DFT results

LaMn2SiN in Cmcm, iron-on-manganese substitution (Fe_Mn), 1 in 12 by PBEsol (remark: not the ground state) => density of states within about 0.4 eV of the Fermi level 0.755 states/eV per atom, spin polarisation near the Fermi level -12.58 %, net spin moment of the cell 13.19 μB, largest spin moment on one atom 1.424 μB